Simulation summary

A substitutional Mn dopant in silicon-I (charge +1, spin 1, about Td symmetry, nucleus: Si with 4 Si at 2.36 Å, 7.69 Å from the atom with the most spin, mean of 12 alike) was studied in HSE06 (remark: may be spin-contaminated; the isotropic part lacks core polarization), where its ²⁹Si A-tensor principal component of least magnitude equals 0.40 MHz, its middle principal silicon-29 HFC value by magnitude equals 0.48 MHz and its ²⁹Si principal hyperfine coupling constant of largest magnitude equals 2.80 MHz.